Within LDA, an antiparallel bilayer of WS2 on MoS2 in AbA AcA stacking (sites lettered from the bottom, anions in capitals, strained to a common lattice) (remark: not checked against measurements) is found to have an energy relative to AbA BaB stacking of 66.85 meV per unit cell, an interlayer spacing between the facing atomic planes of 3.618 Å and an electrostatic potential step (vacuum above minus below) of 15.7 mV.
Within HSE06-D3(BJ) on r2SCAN+rVV10 geometries, a bilayer of H-WSTe (S-W-Te from the bottom) on WSe2 in AbA AcA stacking (stacking notation starts at the bottom, capitals mark anions, common in-plane lattice imposed on the layers) (remark: not checked against measurements; sensitive to the layer spacing, which this method didn't relax) is found to have an energy relative to AbA BaB stacking of 133.44 meV per unit cell.
Within r2SCAN+rVV10, a bilayer of MoSSe (S-Mo-Se from the bottom) on WSe2 with its upper layer shifted 5/6 of the cell's long diagonal from AbA AcA stacking (sites lettered from the bottom, anions in capitals, strained to a common lattice, AbA BaB is at 1/3) (remark: not checked against measurements) is found to have an energy relative to AbA BaB stacking of 49.65 meV per unit cell, an interlayer spacing between the facing atomic planes of 3.526 Å and an electrostatic potential step (vacuum above minus below) of 644.7 mV.
a bilayer of MoSSe (S-Mo-Se from the bottom) on MoSSe (Se-Mo-S from the bottom) with its upper layer shifted 5/12 of the cell's long diagonal from AbA AcA stacking (sites lettered from the bottom, anions in capitals, AbA BaB is at 1/3) was studied in r2SCAN+rVV10 (remark: not checked against measurements), where its energy relative to AbA BaB stacking equals 8.71 meV per unit cell and its interlayer spacing between the facing atomic planes equals 3.151 Å.
a bilayer of H-MoSTe (S-Mo-Te from the bottom) on WSe2 with its upper layer shifted 7/12 of the cell's long diagonal from AbA AcA stacking (sites lettered from the bottom, anions in capitals, strained to a common lattice, AbA BaB is at 1/3) was studied in r2SCAN+rVV10 (remark: not checked against measurements), where its energy relative to AbA BaB stacking equals 17.03 meV per unit cell, its interlayer spacing between the facing atomic planes equals 3.220 Å and its electrostatic potential step (vacuum above minus below) equals 1393.8 mV.
Within rev-vdW-DF2 in Quantum ESPRESSO on VASP's geometries, a bilayer of MoSSe (Se-Mo-S from the bottom) on MoSe2 midway between AbA BaB and AbA CbC stacking (stacking notation starts at the bottom, capitals mark anions, common in-plane lattice imposed on the layers) (remark: not checked against measurements; sensitive to the choice of valence shells) is found to have an energy relative to AbA BaB stacking of 22.21 meV per unit cell.
Within LDA, a bilayer of WSSe (S-W-Se from the bottom) in AbA CbC stacking (stacking order: bottom → top, anions: uppercase) (remark: not checked against measurements) is found to have an energy relative to AbA BaB stacking of 32.86 meV per unit cell, an interlayer spacing between the facing atomic planes of 3.150 Å, an electrostatic potential step (vacuum above minus below) of 1287.0 mV, an interlayer shear mode of rigid layers of 10.4 cm-1 and an interlayer breathing mode of rigid layers of 23.0 cm-1.
Within RPA@PBEsol on r2SCAN+rVV10 geometries, an antiparallel bilayer of WS2 in AbA CbC stacking (stacking order: bottom → top, anions: uppercase) (remark: not checked against measurements; sensitive to the layer spacing, which this method didn't relax) is found to have an energy relative to AbA BaB stacking of 16.02 meV per unit cell.
a bilayer of WSSe (S-W-Se from the bottom) on MoSSe (Se-Mo-S from the bottom) in AbA AcA stacking (stacking notation starts at the bottom, capitals mark anions, common in-plane lattice imposed on the layers) was studied in r2SCAN+rVV10 (remark: not checked against measurements), where its energy relative to AbA BaB stacking equals 70.40 meV per unit cell, its interlayer spacing between the facing atomic planes equals 3.673 Å and its electrostatic potential step (vacuum above minus below) equals -8.1 mV.